Calculated properties

* aqueous-phase [ScCl(H2O)5]2+, singlet with an octahedral ligand arrangement: ωB97M-V/SMD//B3LYP-D4 with no outer waters intrinsic atomic orbital charge on Sc 1.39 e, intrinsic atomic orbital charge on the Cl ligand -0.48 e, mean intrinsic atomic orbital charge per water ligand 0.22 e, intrinsic atomic orbital charge on the most positive H 0.452 e
* aqueous-phase [Sc(C2HO4)(H2O)5]2+, distorted pentagonal bipyramidal, singlet, ligand bound by 2 carboxyl O, protonated at carboxyl O; ligand, in any protonation state: oxalate: ωB97M-V/SMD//B3LYP-D4 with no outer waters intrinsic atomic orbital charge on Sc 1.50 e, intrinsic atomic orbital charge on the oxalate ligand -0.53 e, mean intrinsic atomic orbital charge per water ligand 0.21 e, intrinsic atomic orbital charge on the most positive H 0.453 e